First-principles data

## RhInO3 perovskite
HSE06 results
calculated Eg: 2.22 eV

## orthorhombic Sr3Zn11 intermetallic (space group Immm, no. 71), Ta-on-Sr substitution (17-fold site), Ta doping level: 11.1%
HISS results
average DOS within approximately ±0.4 eV of the Fermi level: 0.323 states/eV per atom

## TiNb2Ga4 (space group I4/mmm), V substituting for Ti, 1 in 4
r2SCAN results
a-axis lattice constant: 6.497 angstrom
unit-cell parameter c: 5.531 angstrom
average distance from the dopant site to its 4 nearest neighbors: 2.721 angstrom
volume change per atom: 0.244 %

## VSe2N3Cl2 (space group P-1)
r2SCAN+D3(BJ) results
remark: doubtful
effective mass of electrons: 2.73 mₑ